Simulation summary

thermal atomic layer deposition of iridium on the Ir(100) surface from IrCp(C2H4)2 followed by NH3, doses: 10 Pa for 2 s then 100 Pa for 10 s, with 5 s purges; a mean-field microkinetic model on r2SCAN+rVV10//rev-vdW-DF2 (worse than guessing on published processes) (remark: this model missed its lab check; the model has no sink for the precursor's carbon, so any that stays limits growth; no growth of Ir, with solid C favoured; that may be false, as this functional puts deposition too far uphill); net Ir GPC at 100 °C 0.00 atoms/nm²; net Ir GPC at 200 °C 0.00 atoms/nm²; net Ir GPC at 300 °C 0.00 atoms/nm²